When a (11-20)-oriented surface of AlGaNAs (P3m1) (3.6-Å-thick slab) is calculated with DFT-LDA (remark: doubtful: it includes the strain energy of another functional's geometry), the surface energy is 0.35 J/m².
As measured, Ti (P63/mmc) has a mean surface energy of 1.7 J/m². When a (0001)-oriented surface of hexagonal close-packed titanium (18.6-Å-thick slab) is calculated with MACE-MPA-0 (machine-learned potential), the surface energy is 1.87 J/m².
When a (010)-oriented surface of NbTa3C4 (C2/m) (7.9-Å-thick slab) is calculated with PET-MAD-S 1.6 (machine-learned potential), the surface energy is 3.56 J/m².
When the (001) surface of MgTa2O6 (P42/mnm) (13.8 Å film) is calculated with PET-OMAD-S (machine-learned potential), the surface energy is 2.25 J/m².
We ran PET-MAD-S 1.6 (machine-learned potential) on a (0001)-oriented surface of AlMoSi (P3212) (8.8-Å-thick slab) and found that its surface energy is 2.33 J/m².
When the (001) surface of TiAu2 (I4/mmm) (16.9 Å film) is calculated with MACE-MPA-0 (machine-learned potential), the surface energy is 1.24 J/m².
In experiments on SiO2 (amorphous), the mean surface energy is 0.27 J/m² (surface enthalpy). When a (110)-oriented surface of orthorhombic tridymite (silica) (C2221) (4.4-Å-thick slab) is calculated with PET-OMat-S (machine-learned potential), the surface energy is 0.54 J/m².
When a (001)-oriented surface of rock-salt titanium nitride (12.6-Å-thick slab) is calculated with vdW-DF (remark: doubtful: it includes the strain energy of another functional's geometry), the surface energy is 1.24 J/m².
We ran Stillinger-Weber (force field) on a (11-20)-oriented surface of Hg4CdS5 (R3m) (8.3-Å-thick slab) and found that its surface energy is 0.71 J/m².
When a (110)-oriented surface of Heusler Ni2MnSb (8.4-Å-thick slab) is calculated with MACE-MPA-0 (machine-learned potential), the surface energy is 0.86 J/m².
We ran PET-OMat-S (machine-learned potential) on a (010)-oriented surface of PtTiSi (Pnma) (7.6-Å-thick slab) and found that its surface energy is 2.11 J/m².
We ran DFT (PBEsol) on the (010) surface of FeB4 (Pnnm) (5.3 Å film) (remark: doubtful) and found that its surface energy is 4.11 J/m².
We ran rSCAN on a (10-10)-oriented surface of WN (tungsten mononitride) (P63mc) (10.1-Å-thick slab) (remark: doubtful: it includes the strain energy of another functional's geometry) and found that its surface energy is 1.27 J/m².
When the (001) surface of Sr (Fm-3m) (18.0 Å film) is calculated with DFT (PBE), the surface energy is 0.34 J/m².
We ran MACE-MPA-0 (machine-learned potential) on a (10-10)-oriented surface of CrHf2N3 (P-3m1) (5.5-Å-thick slab) and found that its surface energy is 2.31 J/m².
We ran DFT (PBE) on a (11-20)-oriented surface of VGaGe2 (P3m1) (4.1-Å-thick slab) (remark: doubtful: it includes the strain energy of another functional's geometry) and found that its surface energy is 0.51 J/m².
We ran r2SCAN meta-GGA on the (0001) surface of SnO2 (P3121) (8.3 Å film) (remark: doubtful: it includes the strain energy of another functional's geometry) and found that its surface energy is 0.62 J/m².
When a (110)-oriented surface of Al2NiRh (P4/mmm) (6.3-Å-thick slab) is calculated with DFT (PBE), the surface energy is 1.62 J/m².
When the (10-10) surface of wurtzite ZnO (P63mc) (5.7 Å film) is calculated with PBEsol+D3 (remark: doubtful: it includes the strain energy of another functional's geometry), the surface energy is 1.32 J/m².
We ran DFT-LDA on a (001)-oriented surface of Ni2GeSi (P21/m) (11.3-Å-thick slab) (remark: doubtful: it includes the strain energy of another functional's geometry) and found that its surface energy is 1.88 J/m².
When a (11-20)-oriented surface of NaSbSSe (R3m) (6.1-Å-thick slab) is calculated with DFT (PBE), the surface energy is 0.40 J/m².
We ran EAM (force field) on the (110) surface of Ru (Fm-3m) (5.4 Å film) and found that its surface energy is 2.91 J/m².
We ran DFT (PBEsol) on the (110) surface of Ti2ZrCN2 (I4mm) (6.5 Å film) and found that its surface energy is 1.56 J/m².
When a (11-20)-oriented surface of In2CO (P-6m2) (7.7-Å-thick slab) is calculated with DFT-LDA (remark: doubtful: it includes the strain energy of another functional's geometry), the surface energy is 0.93 J/m².
When a (110)-oriented surface of full-Heusler SnMnNi2 (8.4-Å-thick slab) is calculated with DFT-LDA (remark: doubtful: it includes the strain energy of another functional's geometry), the surface energy is 1.67 J/m².
When a (100)-oriented surface of NbTaO5 (Pmn21) (5.8-Å-thick slab) is calculated with revTPSS (remark: doubtful: it includes the strain energy of another functional's geometry), the surface energy is 0.69 J/m².
When a (010)-oriented surface of MoW2Ta2 (Cm) (6.7-Å-thick slab) is calculated with PET-OMat-S (machine-learned potential), the surface energy is 2.85 J/m².
We ran r2SCAN meta-GGA on a (11-20)-oriented surface of AlBNP (P3m1) (7.9-Å-thick slab) and found that its surface energy is 1.39 J/m².
When a (010)-oriented surface of InScN2 (Cmmm) (18.3-Å-thick slab) is calculated with DFT (PBE), the surface energy is 0.90 J/m².
When a (110)-oriented surface of cubic cadmium selenide (F-43m) (8.8-Å-thick slab) is calculated with MS2 (remark: doubtful: it includes the strain energy of another functional's geometry), the surface energy is 0.32 J/m².
When a (110)-oriented surface of zinc-blende BiTl (9.7-Å-thick slab) is calculated with DFT (PBEsol) (remark: doubtful: the cells may differ in a second way, such as a distortion that only some of them made, so their differences needn't come from the stated change), the surface energy is 0.24 J/m².
When a (010)-oriented surface of GeSn2N4 (P21/m) (6.6-Å-thick slab) is calculated with r2SCAN meta-GGA, the surface energy is 1.75 J/m².